DD-r2SCAN gives substitutional carbon on the oxygen site in ZnO (total magnetization (μB): 1 for q = +3, 0 for q = +2, metastable minimum for q = +3) (remark: one charge is never the lowest (negative U); such values missed their lab check) a relaxation energy (charge +3, from the geometry of charge +2) of 1.04 eV, a Huang Rhys factor (charge +3, from the geometry of charge +2) of 67, an effective phonon energy (charge +3, along the +3/+2 configuration coordinate) of 13 meV, a relaxation energy (charge +2, from the geometry of charge +3) of 1.08 eV, a Huang Rhys factor (charge +2, from the geometry of charge +3) of 58 and an effective phonon energy (charge +2, along the +3/+2 configuration coordinate) of 16 meV.